DFT results

crystal	symmetry	case	functional	remark	result
ordered Sn₀.₅Ge₀.₅O₂	No. 113	Ag_Sn, on 1 of 4 sublattice sites	GGA-PBEsol	-	substitution energy 6.2 eV
FeSi-type OsSi	P213	(001) surface, 4.8 Å film	GGA-PBEsol	doubtful: it includes the strain energy of another functional's geometry	surface energy per unit area 2.7 J m⁻²